DFT results

[RPBE] a single Ru adatom on Cu(111) with Co in a quarter of its top layer (remark: the same calculation in r2SCAN+rVV10 missed its lab check on metal adatoms; the added element's arrangement is assumed): energy of adsorption from the free atom (negative for stable adsorption) = -3.733 eV